| compound | case | method | remark | E_ads of the molecule (negative = bound) [eV] |
|---|---|---|---|---|
| amorphous SiO2 with 4.1 OH per nm² | MoO2Cl2 adsorbed on a full inhibitor layer of benzotriazole (bound by benzotriazole + OH* → C6H4N3* + H2O; 2.1 per nm²), 1.45 nm² cell | rev-vdW-DF2//r2SCAN+rVV10 | not checked against measurements; one patch of a glass that a learned potential made; the slab has a lower form | -0.93 |